Calculated properties

According to r²SCAN, K2PtTe2 (space group Immm) has a D_calc of 5.38 g/cm³, an energy relative to competing phases of -45 meV atom⁻¹ and an atomisation energy per atom of 3.35 eV atom⁻¹.

According to r2SCAN+rVV10, In₂BeTe₄ (space group I4̄, tetragonal) has a D_calc of 5.62 g/cm³, an energy relative to competing phases of -4 meV atom⁻¹ and an atomisation energy per atom of 3.18 eV atom⁻¹.

According to r2SCAN+rVV10, ordered CdTe₀.₂₅Se₀.₇₅ (space group Pmm2, orthorhombic) has a D_calc of 5.66 g/cm³, an energy relative to competing phases of 8 meV atom⁻¹ and an atomisation energy per atom of 2.66 eV atom⁻¹.

At the r2SCAN+rVV10 level, HfCuTlSe₃ (space group Cmcm, orthorhombic) shows a D_calc of 8.15 g/cm³, an energy relative to competing phases of -16 meV atom⁻¹ and an atomisation energy per atom of 4.54 eV atom⁻¹.

At the r²SCAN level, RhSi₁₅C₁₆ (space group Cm, monoclinic) shows a D_calc of 3.54 g/cm³, an energy relative to competing phases of 161 meV atom⁻¹ and an atomisation energy per atom of 6.32 eV atom⁻¹.

According to r²SCAN, CuZr₄O₂ (space group Cmcm, orthorhombic) has a D_calc of 7.21 g/cm³, an energy relative to competing phases of 51 meV atom⁻¹, an atomisation energy per atom of 6.30 eV atom⁻¹ and a DOS at E_F of 0.45 per eV per atom.

At the r²SCAN level, ordered Hg₀.₅Cd₀.₅Te (space group I4̄2d, tetragonal) shows a D_calc of 6.68 g/cm³, an energy relative to competing phases of 5 meV atom⁻¹ and an atomisation energy per atom of 1.90 eV atom⁻¹.

According to r2SCAN+rVV10, rock-salt YTe (space group Fm-3m) has a D_calc of 6.20 g/cm³, an atomisation energy per atom of 4.95 eV atom⁻¹ and a DOS at E_F of 0.564 per eV per atom.

According to r2SCAN+rVV10, Ag6SbF12 (space group R-3) has a D_calc of 5.66 g/cm³, an energy relative to competing phases of 53 meV atom⁻¹, an atomisation energy per atom of 3.31 eV atom⁻¹ and a DOS at E_F of 0.34 per eV per atom.

According to r2SCAN+rVV10, UCsF₆ (space group R3̄, rhombohedral) has a D_calc of 5.54 g/cm³, an energy relative to competing phases of -54 meV atom⁻¹ and an atomisation energy per atom of 5.25 eV atom⁻¹.

At the r2SCAN+rVV10 level, rock-salt BaTe (space group Fm3̄m, cubic) shows a D_calc of 5.10 g/cm³ and an atomisation energy per atom of 4.48 eV atom⁻¹. Experimentally, it has a density of 5.13 g/cm³ (298 K) and a cohesive energy of 707 kJ/mol, or 3.66 eV per atom (heats of formation).

At the r²SCAN level, Be₄NbTi (space group F4̄3m, cubic) shows a D_calc of 4.32 g/cm³, an energy relative to competing phases of 31 meV atom⁻¹, an atomisation energy per atom of 4.60 eV atom⁻¹ and a DOS at E_F of 0.24 per eV per atom.

At the r²SCAN level, CoAl7Si8O28 (space group P1) shows a D_calc of 3.27 g/cm³, an energy relative to competing phases of 25 meV atom⁻¹ and an atomisation energy per atom of 6.35 eV atom⁻¹.

At the r2SCANh level, Ag16BiGa7B8S32 (space group P1) (no spin) shows a D_calc of 4.82 g/cm³.

At the r2SCAN+rVV10 level, Cr₃RbO₈ (space group C2/m, monoclinic) shows a D_calc of 3.41 g/cm³, an energy relative to competing phases of -19 meV atom⁻¹ and an atomisation energy per atom of 4.99 eV atom⁻¹.

At the rev-vdW-DF2 level, Cu(NH₃)₂(C₂N₃)₂ (space group P2₁/c, monoclinic) shows a D_calc of 1.79 g/cm³ and an energy relative to competing phases of 234 meV atom⁻¹.

According to r²SCAN, AlS (space group R3m, rhombohedral) has a D_calc of 2.16 g/cm³, an energy relative to competing phases of 18 meV atom⁻¹ and an atomisation energy per atom of 4.29 eV atom⁻¹.

At the r2SCAN+rVV10 level, HgCd4Te5 (space group R3m) shows a D_calc of 6.16 g/cm³, an energy relative to competing phases of 1 meV atom⁻¹ and an atomisation energy per atom of 2.29 eV atom⁻¹.

According to optB86b-vdW, BiAsSe₃ (space group Pnma, orthorhombic) has a D_calc of 6.55 g/cm³ and an energy relative to competing phases of 38 meV atom⁻¹.

At the r²SCAN level, Ba2Ag7 (space group R-3m) shows a D_calc of 8.00 g/cm³, an energy relative to competing phases of 40 meV atom⁻¹, an atomisation energy per atom of 2.85 eV atom⁻¹ and a DOS at E_F of 0.39 per eV per atom.

At the r²SCAN level, PbCuAsO4 (space group P-1) shows a D_calc of 6.34 g/cm³, an energy relative to competing phases of 5 meV atom⁻¹ and an atomisation energy per atom of 4.22 eV atom⁻¹.

According to r²SCAN, Pt₂₄PbCa₇O₄₈ (space group Cmmm, orthorhombic) has a D_calc of 10.30 g/cm³, an energy relative to competing phases of 10 meV atom⁻¹ and an atomisation energy per atom of 4.80 eV atom⁻¹.

According to r2SCAN+U, ordered Ba₀.₂₅Ca₀.₇₅NiS₂O₈ (space group C2, monoclinic) has a D_calc of 3.49 g/cm³ and an energy relative to competing phases of 23 meV atom⁻¹.

According to r²SCAN, Sr₃Li₄Ge₂N₆ (space group C2/m, monoclinic) has a D_calc of 4.46 g/cm³, an energy relative to competing phases of -14 meV atom⁻¹ and an atomisation energy per atom of 3.94 eV atom⁻¹.

According to r²SCAN, HfMoN2 (space group P63/mmc) has a D_calc of 11.60 g/cm³, an atomisation energy per atom of 6.36 eV atom⁻¹ and a DOS at E_F of 0.263 per eV per atom.

At the r²SCAN level, Fe₂ScBC (space group Cmcm, orthorhombic) shows a D_calc of 5.55 g/cm³, an energy relative to competing phases of 75 meV atom⁻¹, an atomisation energy per atom of 5.78 eV atom⁻¹ and a DOS at E_F of 0.34 per eV per atom.

At the r²SCAN level, Nb₇PtLi₂₄O₃₂ (space group R3m, rhombohedral) shows a D_calc of 4.28 g/cm³, an energy relative to competing phases of 9 meV atom⁻¹ and an atomisation energy per atom of 5.28 eV atom⁻¹.

At the r²SCAN level, Co2Ni2Cu (space group P-3m1) shows a D_calc of 9.23 g/cm³, an energy relative to competing phases of 31 meV atom⁻¹, an atomisation energy per atom of 4.52 eV atom⁻¹ and a DOS at E_F of 0.63 per eV per atom.

According to r²SCAN, IrFe₂ (space group Cmcm, orthorhombic) has a D_calc of 12.92 g/cm³, an energy relative to competing phases of 19 meV atom⁻¹, an atomisation energy per atom of 5.63 eV atom⁻¹ and a DOS at E_F of 0.41 per eV per atom.

At the r²SCAN level, Ir₃₂N (space group P4̄3m, cubic) (spin-restricted) shows a D_calc of 22.02 g/cm³, an atomisation energy per atom of 6.97 eV atom⁻¹ and a DOS at E_F of 0.819 per eV per atom.

According to r²SCAN, MoMgN₂ (space group P6₃/mmc, hexagonal) has a D_calc of 6.39 g/cm³, an energy relative to competing phases of -222 meV atom⁻¹ and an atomisation energy per atom of 5.30 eV atom⁻¹.

According to r²SCAN, Sc3GaN (space group Pm-3m) has a D_calc of 4.35 g/cm³, an energy relative to competing phases of -83 meV atom⁻¹, an atomisation energy per atom of 5.23 eV atom⁻¹ and a DOS at E_F of 0.44 per eV per atom.